the reaction Mo(CH2CHCH2)Cp(CO)2* + O* → Mo(CH2CHCH2)(CO)2* + cyclo[CH(O)CHCHCHCH]* on Mo(321) was studied in harmonic transition-state theory on optB88-vdW//rev-vdW-DF2 (remark: the same calculation in rev-vdW-DF2 missed its lab check on barriers; the barrier may be far too high, as the path may not begin at the reactant's lowest pose; only an estimate, as no saddle converged), where its log10 of the forward rate constant in s⁻¹ (200 °C, per site at unit coverages) equals -28.5, its log10 of the forward rate constant in s⁻¹ (300 °C, per site at unit coverages) equals -21.0, its log10 of the forward rate constant in s⁻¹ (400 °C, per site at unit coverages) equals -15.8 and its log10 of the backward rate constant in s⁻¹ (300 °C, per site at unit coverages) equals -17.5.

Within harmonic transition-state theory on RPBE//rev-vdW-DF2, the decomposition of surface-bound CH₂CHCH₂O to surface-bound CH₂CHCHO and hydrogen adatom on Ru(0001) is found to have a log10 of the forward rate constant in s⁻¹ (200 °C) of 9.4, a log10 of the forward rate constant in s⁻¹ (300 °C) of 10.1, a log10 of the forward rate constant in s⁻¹ (400 °C) of 10.6 and a log10 of the backward rate constant in s⁻¹ (300 °C, per site at unit coverages) of 5.0.